First-principles data

We ran r2SCAN with HSE06 band edges on rhombohedral Y4Ti3GeO14 in R-3m (remark: only lower bounds) and found that its p-type Fermi-level pinning energy relative to the valence band maximum is 1.53 eV and its n-type Fermi-level limit below the conduction band edge is 1.04 eV.

When Sr on Hf's site next to Ta on Hf's site in HfZrO4 in Pc (an ordered alloy) is calculated with r2SCAN (remark: the host may rearrange around Sr_Hf–Ta_Hf(+2); the host may rearrange around Sr_Hf–Ta_Hf(+1)), the (+/2+) defect level above the top of the valence band is -0.07 eV.

We ran r2SCAN with HSE06 band edges on interstitial magnesium in orthorhombic CaMgSi in Pnma (in the growth that favours it most) (remark: further charges may be stable) and found that its formation energy (charge +2, Fermi level at VBM) is 2.41 eV, its formation energy (charge +1, Fermi level at VBM) is 2.65 eV and its formation energy (charge 0, Fermi level at VBM) is 2.93 eV.

When a (010)-oriented surface of wolframite-type ScTaO4 (terminated by 2 O, with Sc beneath, from the bulk band edges) is calculated with HSE06, the ionization potential is 8.1 eV.

When an oxygen monovacancy in pyrochlore Y2Ge2O7 in Fd-3m (site 48f at 0.42 0.12 0.12, in the growth that favours it most) is calculated with r2SCAN with HSE06 band edges (remark: further charges may be stable), the E_form (EF at midgap) is 0.72 eV.

When triclinic C9H6EuN3O7 in P-1 is calculated with r2SCAN+rVV10, the E_exfol is 41.4 meV/Å², the layer exfoliation energy (ΔE_exf) is 43 meV atom⁻¹, the ionization potential of the 2D sheet is 5.47 eV and the electron affinity of an isolated layer is 5.25 eV.

We ran r2SCAN on Ca4RuO6 in R-3c and found that its distance to the convex hull is 15 meV atom⁻¹, its cohesive energy is 5.56 eV per atom and its theoretical density is 4.25 g cm⁻³.

We ran r2SCAN on a (101)-oriented surface of tetragonal CuMn2O4 in I4_1/amd (Mn-terminated, with Cu beneath and, on the other side, Cu-terminated, with 3 O beneath) and found that its mean E_surf is 1.03 J/m^2 and its tensile surface stress averaged over both faces and all in-plane directions is -0.2 N/m.

We ran r2SCAN with HSE06 band edges on oxygen incorporated on the arsenic sublattice in monoclinic Ti2Ir2BiAs in Pm (site 1b at 0.12 0.5 0.88) (remark: further charges may be stable) and found that its unpaired-electron count n_unp at a net charge of 0 is 1, its unpaired-electron count n_unp at a net charge of -1 is 0.00, its unpaired-electron count n_unp at a net charge of -2 is 1 and its unpaired-electron count n_unp at a net charge of -3 is 0.00.

We ran r2SCAN+rVV10 with HSE06 band edges on zirconium incorporated on the bismuth sublattice in alpha-Bi2O2(SeO3) (site 8d at 0.11 0.09 0.47, in the growth that favours it most) (remark: further charges may be stable) and found that its formation energy (charge +1, Fermi level at VBM) is -1.27 eV and its formation energy (charge -1, Fermi level at VBM) is 5.75 eV.

When a dilute Ru impurity in anti-CdI2-type Ta2C is calculated with r2SCAN (remark: it replaces Ta; with a chemical potential of -0.64 eV for the replaced atom), the ΔH_sol (elemental solute reference) is 1.13 eV.

We ran r2SCAN with HSE06 band edges on tin incorporated on the indium sublattice in tetragonal In2MoO6 in P4_2/mnm (remark: further charges may be stable; Its formation energy is below zero at every Fermi level, so either the crystal takes up this defect in bulk, or a competing phase that would limit it isn't listed) and found that its spectral width of the emission at T = 300 K (h⁺ capture, initial q = 0) is 0.52 eV.